Calculated properties

Calculations on AlIr7 (Fm-3m, cubic) with HSE12 yield a DOS near EF (about ±0.4 eV) of 0.477 states/eV per atom.